BaHfN<sub>2</sub> (P4/nmm, No. 129)
functional: r2SCAN+rVV10
net magnetic moment μ: 0.00 μB per atom

Sc<sub>4</sub>CoRu (I422, No. 97)
functional: r2SCAN
net magnetic moment μ: 0.00 μB per atom

ScIn<sub>2</sub>Te<sub>4</sub> (R-3m, No. 166)
functional: r2SCAN+rVV10
net magnetic moment μ: 0.00 μB per atom

TaMn2B4 (Immm)
functional: r2SCAN
net magnetic moment μ: 0.67 μB per atom